Calculations on the reaction Mo(CH2CHCH2)Cp(CO)2* → Mo(CH2CCH2)Cp(CO)2* + H* on Mo(321) precovered with 6.6 CO per nm² (1.67 nm² cell) with harmonic transition-state theory on optB88-vdW//rev-vdW-DF2 (remark: the same calculation in rev-vdW-DF2 missed its lab check on clean surfaces' barriers; an adsorbate's ring lies on the surface, and has nearly left its metal; the barrier may be far too high, as the path may not begin at the reactant's lowest pose; may be too fast, as any rise to the separated fragments isn't counted) yield a log10 kf(200 °C) in s⁻¹ of 5.7, a log10 kf(300 °C) in s⁻¹ of 7.0 and a log10 kf(400 °C) in s⁻¹ of 7.9.
With harmonic transition-state theory on rev-vdW-DF2, we obtain for the reaction TiCpCl3* → TiCl3* + (Cp)* on Si-terminated C54-TiSi2(111) precovered with 13.9 H per nm² (1.36 nm² cell) (remark: this method missed its lab check on clean surfaces' barriers; the surface itself rearranges; may include a further rebuilding of the surface; the path may rise further; a lower path may have been missed; only an estimate, as no saddle converged; may be too fast, as any rise to the separated fragments isn't counted) a log10 kf(200 °C) in s⁻¹ of -8.8, a log10 kf(300 °C) in s⁻¹ of -5.2, a log10 kf(400 °C) in s⁻¹ of -2.7 and a base-10 logarithm of the reaction probability per incident gas molecule at 300 °C, if not blocked by the layer of -17.9.
With harmonic transition-state theory on rev-vdW-DF2, we obtain for the bond scission of adsorbed CH2CHCH(CH2)O that gives CH2CCH(CH2)O* and H* on rhodium (100) (remark: this method missed its lab check on barriers) a log10 kf(200 °C) in s⁻¹ of 6.5, a log10 kf(300 °C) in s⁻¹ of 7.7, a log10 kf(400 °C) in s⁻¹ of 8.6 and a log₁₀(k_−1/s⁻¹), reverse step, per site with θ = 1 for each reacting adsorbate, T = 300 °C of 7.6.
Calculations on decomposition of Mo(C6H6)2* to Mo(C6H6)* + C6H6* on t-MoSi2(112) with Si termination and a precoverage of 4.8 CH3/nm² (1.65 nm² cell) with harmonic transition-state theory on rev-vdW-DF2 (remark: this method missed its lab check on clean surfaces' barriers; the barrier may be too high, as the path starts above the reactants' lowest state; the layer rearranges into a higher form than its reference, and a lower one may exist; the path may rise further; only an estimate, as no saddle converged; may be too fast, as any rise to the separated fragments isn't counted) yield a log10 kf(200 °C) in s⁻¹ of 2.6, a log10 kf(300 °C) in s⁻¹ of 4.1, a log10 kf(400 °C) in s⁻¹ of 5.2 and a base-10 logarithm of the reaction probability per incident gas molecule at 300 °C, if not blocked by the layer of -8.2.
With harmonic transition-state theory on r²SCAN+rVV10//rev-vdW-DF2, we obtain for the reaction SiH2I2* → SiHI2* + H* on Si-terminated CoSi2(111) precovered with 3.4 acac per nm² (1.49 nm² cell, acac: acetylacetonate) (remark: the same calculation in rev-vdW-DF2 missed its lab check on clean surfaces' barriers; the surface itself rearranges; the layer rearranges into a lower form than its reference; the layer has a lower arrangement that the search missed; counts from the reactant's rearranged layer; the top may be too high, as its layer is in a higher form than the reactant's) a log10 kf(200 °C) in s⁻¹ of -10.7, a log10 kf(300 °C) in s⁻¹ of -6.7 and a log10 kf(400 °C) in s⁻¹ of -3.8.
With harmonic transition-state theory on r²SCAN+rVV10//rev-vdW-DF2, we obtain for SiHCl3* dissociation to SiCl3* and H* on the Ni/Si-terminated NiSi(111) surface at a preadsorbed Cl coverage of 6.9 nm⁻² (1.16 nm² cell) (remark: the same calculation in rev-vdW-DF2 missed its lab check on clean surfaces' barriers; the barrier may be too high, as the path starts above the reactants' lowest state; the layer rearranges into a higher form than its reference, and a lower one may exist; may be too fast, as any rise to the separated fragments isn't counted) a log10 kf(200 °C) in s⁻¹ of 0.5, a log10 kf(300 °C) in s⁻¹ of 2.5, a log10 kf(400 °C) in s⁻¹ of 3.9 and a base-10 logarithm of the reaction probability per incident gas molecule at 300 °C, if not blocked by the layer of -10.3.
With harmonic transition-state theory on optB88-vdW//rev-vdW-DF2, we obtain for the surface reaction CH3C(CH2)NCCH3* → CH3CNC(CH2)CH2* + H* over θ-CuAl2(101) (Al/Cu termination) (remark: the same calculation in rev-vdW-DF2 missed its lab check on barriers) a log10 kf(200 °C) in s⁻¹ of 3.9, a log10 kf(300 °C) in s⁻¹ of 5.5, a log10 kf(400 °C) in s⁻¹ of 6.7 and a log₁₀(k_−1/s⁻¹), reverse step, per site with θ = 1 for each reacting adsorbate, T = 300 °C of 5.3.
Calculations on HCHO* dissociation to HCO* + H* on the Ti5Si3(0001) surface exposing both Si and Ti with harmonic transition-state theory on optB88-vdW//rev-vdW-DF2 (remark: the same calculation in rev-vdW-DF2 missed its lab check on barriers; the program warned about an electronic state) yield a log10 kf(200 °C) in s⁻¹ of 5.2, a log10 kf(300 °C) in s⁻¹ of 6.6, a log10 kf(400 °C) in s⁻¹ of 7.5, a log₁₀(k_−1/s⁻¹), reverse step, per site with θ = 1 for each reacting adsorbate, T = 300 °C of -4.0 and a log10 of the reactive sticking probability at 300 °C of 0.0.
Calculations on surface decomposition of CH3Cl* to CH3* + Cl* on the Al termination of NiAl(100) with harmonic transition-state theory on optB88-vdW//rev-vdW-DF2 (remark: the same calculation in rev-vdW-DF2 missed its lab check on barriers) yield a log10 kf(200 °C) in s⁻¹ of 12.2, a log10 kf(300 °C) in s⁻¹ of 12.4, a log10 kf(400 °C) in s⁻¹ of 12.6, a log₁₀(k_−1/s⁻¹), reverse step, per site with θ = 1 for each reacting adsorbate, T = 300 °C of -11.9 and a log10 of the reactive sticking probability at 300 °C of 0.0.
Calculations on the reaction Ni(CH2CHCH2)(Cp)* → Ni(CH2CHCH)(Cp)* + H* on Ni-terminated δ-Ni2Si(100) (axes b < a < c) precovered with 22.9 Ni per nm² (1.05 nm² cell) with harmonic transition-state theory on RPBE//rev-vdW-DF2 (remark: an adsorbate's ring lies on the surface, and has nearly left its metal; an adsorbed state may be short-lived; the barrier may be too high, as the path starts above the reactants' lowest state; the program warned about an electronic state; may be too fast, as any rise to the separated fragments isn't counted) yield a log10 kf(200 °C) in s⁻¹ of 8.2, a log10 kf(300 °C) in s⁻¹ of 8.9 and a log10 kf(400 °C) in s⁻¹ of 9.5.
Calculations on the reaction Ru(Me-amd)2(CO)2* → Ru(CH3NC(CH3)NCH2)(Me-amd)(CO)2* + H* on Ru(10-15) precovered with 5.9 Si per nm² (1.69 nm² cell, Me-amd: N,N'-dimethylacetamidinate) with harmonic transition-state theory on r²SCAN+rVV10//rev-vdW-DF2 (remark: the same calculation in rev-vdW-DF2 missed its lab check on clean surfaces' barriers; an adsorbed state may be short-lived; may be too fast, as any rise to the separated fragments isn't counted) yield a log10 kf(200 °C) in s⁻¹ of 5.6, a log10 kf(300 °C) in s⁻¹ of 7.0 and a log10 kf(400 °C) in s⁻¹ of 8.1.
Calculations on detachment of acac from SiH3 in SiH3OC(CH3)(CHC(CH3)(O))* on Ir(100), with both fragments remaining adsorbed (acac: acetylacetonate) with harmonic transition-state theory on r²SCAN+rVV10//rev-vdW-DF2 (remark: the same calculation in rev-vdW-DF2 missed its lab check on barriers; a lower, chelated state may have been missed; the path may rise further; it probably has a faster way to split; only an estimate, as no saddle converged; a reactant or product has no intact minimum; further bonds break past the saddle) yield a log10 kf(200 °C) in s⁻¹ of 12.4, a log10 kf(300 °C) in s⁻¹ of 12.3 and a log10 kf(400 °C) in s⁻¹ of 12.3.